compound, symmetry, functional, resistivity ρ at 300 K [μΩ cm]
L10 PdZn, P4/mmm, r2SCAN meta-GGA, 3.9